Compound & Case & Method & Ge-F distance at the transition state (a bond that the reaction forms) [Å] & F-H distance at the transition state (a bond that the reaction forms) [Å] & Ge-H distance at the transition state (a bond that the reaction forms) [Å] & F-H bond length at the saddle point, shorter of two broken bonds [angstrom] & F-H bond length at the saddle point, longer of two broken bonds [angstrom] & Scissile Ge–Ge bond length in the transition-state geometry [angstrom] \\
\hline
Ge(110), with one H on each top Ge atom & etch step (*Ge)(*GeH)GeF2 + HF(g) + HF(g) → (*Ge)GeF3 + *GeH2 + HF(g) (HF breaking the Ge-Ge chain bond, with a second HF as the proton's relay; once the site has reacted with 1 HF), 1.36 nm² cell & r2SCAN+rVV10 & 2.00 & 1.17 & 1.76 & 1.10 & 1.22 & 3.03 \\